First-principles data

1. Au2Ca3Zn9 [C2/m], neutral Au self-interstitial, 28-atom cell: DFT (PBEsol) density of states within about 0.4 eV of the Fermi level 0.354 states/eV per atom
2. Al3Ba3Ga2 [P6_3/mmc], Li-on-Ga substitution, 1 in 8: DFT (r2SCAN) density of states within about 0.4 eV of the Fermi level 0.435 states/eV per atom
3. NbPt7 [Fmmm]: DFT (PBEsol) calculated band gap 0.0 eV
4. AlGaS3 [R3c]: DFT (PBEsol) formation energy -0.9 eV per atom